Computed values

RhFeF$_{6}$ (space group No. 163)
functional: r²SCAN with spin–orbit coupling
iron orbital moment m$_{orb}$ for S ∥ c: 0.021 Bohr magnetons
μ$_{orb}$ of Fe (spins ∥ [1 $\bar{1}$ 0]): 0.022 Bohr magnetons

HgCsAsSe$_{3}$ (space group No. 14)
functional: r²SCAN+rVV10
mercury electric field gradient (V$_{zz}$): 45.5 ×10²¹ V/m²
EFG asymmetry (Hg): 0.08

51R-SiC (space group R3m), holes
functional: HSE06 with spin–orbit coupling
thermoelectric power (TEP) at 300 K with doping of 1e+18 per cubic centimetre: 600 uV/K
thermoelectric power (TEP) at 300 K with doping of 1e+19 per cubic centimetre: 402 uV/K
thermoelectric power (TEP) at 300 K with doping of 1e+20 per cubic centimetre: 208 uV/K
thermoelectric power (TEP) at 300 K with doping of 1e+21 per cubic centimetre: 69 uV/K

BiGaCsH (space group No. 156)
functional: r²SCAN+rVV10
Fermi-level density of states g(E$_{F}$) in the presence of SOC: 0.006 per eV per atom

2H-WTe$_{2}$ (space group No. 194), F$_{Te}$
functional: DD-RSH-CAM
(+/0) charge transition level above the VBM: 0.45 eV
(+/0) charge transition level below the CBM: 0.75 eV
(0/-) charge transition level above the VBM: 1.19 eV
(0/-) charge transition level below the CBM: 0.01 eV

Pt2CuGe (space group P4/mmm)
functional: DFT-r2SCAN
platinum electric field gradient (V$_{zz}$): -19.1 ×10²¹ V/m²
EFG asymmetry (Pt): 0.50

TaPd2Au2 (space group C2/m)
functional: DFT-r2SCAN
gold electric field gradient (V$_{zz}$): -6.14 ×10²¹ V/m²
EFG asymmetry (Au): 0.96
Au quadrupolar coupling constant C$_{Q}$ (absolute value): 81.3 MHz
highest pure quadrupole resonance frequency of gold: 46.5 MHz

Al$_{4}$Pd$_{3}$Ir (space group No. 146)
functional: DFT-r2SCAN
iridium electric field gradient (V$_{zz}$): 0.10 ×10²¹ V/m²
EFG asymmetry (Ir): 0.00
Ir quadrupolar coupling constant C$_{Q}$ (absolute value): 1.91 MHz
highest pure quadrupole resonance frequency of iridium: 0.955 MHz

Ac2Cu2O5 (space group C2/m)
functional: r²SCAN shifted to the HSE06 gap
ν$_{d}$: 5.8

melt-quenched amorphous S$_{76}$Sb$_{19}$Se$_{5}$
functional: DFT-r2SCAN
dielectric constant κ (static): 7.975

InAlS3 (space group Cmc21)
functional: r²SCAN+rVV10
1D u$_{rms}$(In) at 0 K: 0.042 Å
1D u$_{rms}$(Al) at 0 K: 0.056 Å
1D u$_{rms}$(S) at 0 K: 0.051 Å

IrYP (space group No. 109), Mössbauer hyperfine parameters of 193Ir
functional: DFT-r2SCAN
quadrupole splitting (QS) at the Ir site: 5.45 mm/s
iridium electric field gradient (V$_{zz}$): 34.5 ×10²¹ V/m²
EFG asymmetry (Ir): 0.38